First-principles data

Q: What does r2SCAN, with faces that a learned potential relaxed and DFT didn't give for BaAl2S4 (Cccm)?
A: The formation energy of a 5 nm nanoparticle from MLIP-relaxed slabs (no DFT relaxation) is -1.623 eV/atom.